First-principles data

GdPaMn4Si4 (P4/mmm)
functional: r2SCAN
unscreened plasma frequency: 2.18 eV
root mean square (RMS) electron velocity on the Fermi surface: 2.38 ×10⁵ m/s
resistivity–mean free path product (ρλ): 26.0 ×10⁻¹⁶ Ω m²
smallest principal plasma frequency: 2.04 eV
maximum Drude plasma frequency: 2.25 eV
resistivity–mean free path product along the best axis: 23.8 ×10⁻¹⁶ Ω m²

orthorhombic CoRu (Pmma)
functional: r2SCAN
unscreened plasma frequency: 4.92 eV
root mean square (RMS) electron velocity on the Fermi surface: 3.42 ×10⁵ m/s
resistivity–mean free path product (ρλ): 7.61 ×10⁻¹⁶ Ω m²
smallest principal plasma frequency: 4.21 eV
maximum Drude plasma frequency: 5.87 eV
resistivity–mean free path product along the best axis: 5.65 ×10⁻¹⁶ Ω m²

monoclinic Zr6GeAs3P2 (C2/m)
functional: r2SCAN
unscreened plasma frequency: 3.43 eV
root mean square (RMS) electron velocity on the Fermi surface: 4.75 ×10⁵ m/s
resistivity–mean free path product (ρλ): 21.5 ×10⁻¹⁶ Ω m²
smallest principal plasma frequency: 2.54 eV
maximum Drude plasma frequency: 4.34 eV
resistivity–mean free path product along the best axis: 14.6 ×10⁻¹⁶ Ω m²

triclinic ZrMn3 (P1)
functional: r2SCAN
unscreened plasma frequency: 0.95 eV
root mean square (RMS) electron velocity on the Fermi surface: 0.85 ×10⁵ m/s
resistivity–mean free path product (ρλ): 50.6 ×10⁻¹⁶ Ω m²
smallest principal plasma frequency: 0.85 eV
maximum Drude plasma frequency: 1.09 eV
resistivity–mean free path product along the best axis: 39.5 ×10⁻¹⁶ Ω m²

tetragonal NdCoSi (P4/nmm)
functional: r2SCAN
unscreened plasma frequency: 2.28 eV
root mean square (RMS) electron velocity on the Fermi surface: 3.37 ×10⁵ m/s
resistivity–mean free path product (ρλ): 35.5 ×10⁻¹⁶ Ω m²
smallest principal plasma frequency: 1.67 eV
maximum Drude plasma frequency: 2.53 eV
resistivity–mean free path product along the best axis: 29.6 ×10⁻¹⁶ Ω m²

hexagonal BaPt2 (P6/mmm)
functional: r2SCAN
unscreened plasma frequency: 1.13 eV
root mean square (RMS) electron velocity on the Fermi surface: 3.43 ×10⁵ m/s
resistivity–mean free path product (ρλ): 165 ×10⁻¹⁶ Ω m²
smallest principal plasma frequency: 1.13 eV
maximum Drude plasma frequency: 1.14 eV
resistivity–mean free path product along the best axis: 153 ×10⁻¹⁶ Ω m²

Sc3PdGa (Cmcm)
functional: r2SCAN
unscreened plasma frequency: 3.13 eV
root mean square (RMS) electron velocity on the Fermi surface: 3.64 ×10⁵ m/s
resistivity–mean free path product (ρλ): 20.2 ×10⁻¹⁶ Ω m²
smallest principal plasma frequency: 1.11 eV
maximum Drude plasma frequency: 3.79 eV
resistivity–mean free path product along the best axis: 14.1 ×10⁻¹⁶ Ω m²

HfCu9In2 (R-3m)
functional: r2SCAN
unscreened plasma frequency: 4.38 eV
root mean square (RMS) electron velocity on the Fermi surface: 4.44 ×10⁵ m/s
resistivity–mean free path product (ρλ): 12.7 ×10⁻¹⁶ Ω m²
smallest principal plasma frequency: 4.17 eV
maximum Drude plasma frequency: 4.48 eV
resistivity–mean free path product along the best axis: 12.4 ×10⁻¹⁶ Ω m²

La2Ga3Ge4 (Cmce)
functional: r2SCAN
unscreened plasma frequency: 3.28 eV
root mean square (RMS) electron velocity on the Fermi surface: 5.99 ×10⁵ m/s
resistivity–mean free path product (ρλ): 30.8 ×10⁻¹⁶ Ω m²
smallest principal plasma frequency: 1.26 eV
maximum Drude plasma frequency: 4.75 eV
resistivity–mean free path product along the best axis: 17.0 ×10⁻¹⁶ Ω m²

orthorhombic Sc2NiIn2Sn4 (Cmmm)
functional: r2SCAN
unscreened plasma frequency: 4.63 eV
root mean square (RMS) electron velocity on the Fermi surface: 6.36 ×10⁵ m/s
resistivity–mean free path product (ρλ): 16.0 ×10⁻¹⁶ Ω m²
smallest principal plasma frequency: 3.17 eV
maximum Drude plasma frequency: 5.87 eV
resistivity–mean free path product along the best axis: 10.4 ×10⁻¹⁶ Ω m²

rhombohedral silver gallium ditelluride (R3m)
functional: r2SCAN+rVV10
unscreened plasma frequency: 1.22 eV
root mean square (RMS) electron velocity on the Fermi surface: 3.28 ×10⁵ m/s
resistivity–mean free path product (ρλ): 118 ×10⁻¹⁶ Ω m²
smallest principal plasma frequency: 0.66 eV
maximum Drude plasma frequency: 1.42 eV
resistivity–mean free path product along the best axis: 90.0 ×10⁻¹⁶ Ω m²

tetragonal Ca5Pt2Sn (I4/mcm)
functional: r2SCAN
unscreened plasma frequency: 2.27 eV
root mean square (RMS) electron velocity on the Fermi surface: 3.21 ×10⁵ m/s
resistivity–mean free path product (ρλ): 33.4 ×10⁻¹⁶ Ω m²
smallest principal plasma frequency: 1.99 eV
maximum Drude plasma frequency: 2.40 eV
resistivity–mean free path product along the best axis: 31.2 ×10⁻¹⁶ Ω m²